{"compound": "alpha-quartz silica", "system": "complex formed by the hydrogen interstitial and silicon-site gallium (Hᵢ–Ga(Si)), charge -1, spin 1/2, about C1 symmetry, nucleus: O with 1 Si at 1.58 Å and 1 Ga at 1.84 Å, 1.84 Å from the atom with the most spin", "method": "DFT-HSE06", "remark": "this charge is never the stable one", "p contribution to the site's PAW-sphere spin magnetisation [electrons]": 0.060}
{"compound": "monoclinic hafnium oxide", "space_group": "P2₁/c", "system": "complex formed by an oxygen self-interstitial and hafnium-site silicon (Oᵢ–Si(Hf)), charge -1, spin 1/2, about C1 symmetry, nucleus: O with 1 Si at 1.63 Å and 1 Hf at 2.23 Å, part of the defect, 1.98 Å from the atom with the most spin", "method": "DFT-HSE06", "remark": "this charge is never the stable one", "p contribution to the site's PAW-sphere spin magnetisation [electrons]": 0.405}
{"compound": "β-silicon nitride", "space_group": "P6₃/m", "system": "silicon-site iron (Fe(Si)), charge -2, spin 2, about Cs symmetry, nucleus: N with 2 Si at 1.64 to 1.65 Å and 1 Fe at 1.95 Å, 1.95 Å from the atom with the most spin, mean of 2 alike", "method": "DFT-HSE06", "p contribution to the site's PAW-sphere spin magnetisation [electrons]": 0.025}
{"compound": "alpha-alumina", "space_group": "R-3c", "system": "complex formed by oxygen-site nitrogen and oxygen-site carbon (N(O)–C(O)), charge +2, spin 1/2, about C1 symmetry, nucleus: O with 1 C at 1.49 Å and 3 Al at 1.87 to 2.09 Å, 1.49 Å from the atom with the most spin", "method": "DFT-HSE06", "p contribution to the site's PAW-sphere spin magnetisation [electrons]": 0.033}